Calculated properties

At the PET-OMAD-S (machine-learned potential) level, LuLaRu6Si4 in P6/mmm (1.5 GPa) shows a mean atomic volume of 15.8 Å^3/atom.